{"compound": "tetragonal Ir-Ru-Co compound IrRuCo2", "space_group": "P4/mmm", "method": "PET-OMat-S (machine-learned potential)", "remark": "without LO-TO splitting", "ω_max(Γ) [cm-1]": 220}
{"compound": "trigonal HgZnS2 (mercury zinc sulfide)", "space_group": "P3m1", "system": "at 3 GPa", "method": "MACE-MPA-0 (machine-learned potential)", "remark": "without LO-TO splitting", "ω_max(Γ) [cm-1]": 325}
{"compound": "hexagonal ZrN (zirconium nitride)", "space_group": "P63/mmc", "method": "GGA-PBEsol", "remark": "without LO-TO splitting", "ω_max(Γ) [cm-1]": 640}
{"compound": "orthorhombic Na5Cl3Br2", "space_group": "Immm", "method": "PET-OMat-S (machine-learned potential)", "remark": "without LO-TO splitting", "ω_max(Γ) [cm-1]": 204}
{"compound": "AgInSb2", "space_group": "P-6m2", "method": "LDA", "remark": "without LO-TO splitting", "ω_max(Γ) [cm-1]": 151}
{"compound": "InTe", "system": "sheet", "method": "RPBE", "remark": "without LO-TO splitting", "ω_max(Γ) [cm-1]": 188}
{"compound": "CuPt-ordered In2PAs", "space_group": "R3m", "system": "-1% uniaxial strain along [0001]", "method": "GGA-PBE", "remark": "without LO-TO splitting", "ω_max(Γ) [cm-1]": 294}
{"compound": "orthorhombic PbSi2CGe2", "space_group": "Imm2", "method": "PET-OMat-S (machine-learned potential)", "remark": "doubtful: it relaxed to a cell whose proportions differ from the given one's by over 8%; without LO-TO splitting", "ω_max(Γ) [cm-1]": 880}
{"compound": "tetragonal Ba2LiAlO4 (barium lithium aluminum oxide)", "space_group": "P4/mmm", "method": "SevenNet-0 (machine-learned potential)", "remark": "without LO-TO splitting", "ω_max(Γ) [cm-1]": 841}
{"compound": "YAl2Si2", "space_group": "P-3m1", "system": "at 8 GPa", "method": "SevenNet-0 (machine-learned potential)", "remark": "without LO-TO splitting", "ω_max(Γ) [cm-1]": 390}
{"compound": "hexagonal SrAuAs (strontium gold arsenide)", "space_group": "P63/mmc", "method": "r²SCAN", "remark": "without LO-TO splitting", "ω_max(Γ) [cm-1]": 157}
{"compound": "tetragonal Ir-Co-Al compound IrCo2Al", "space_group": "P4/mmm", "method": "GGA-PBEsol", "remark": "without LO-TO splitting", "ω_max(Γ) [cm-1]": 313}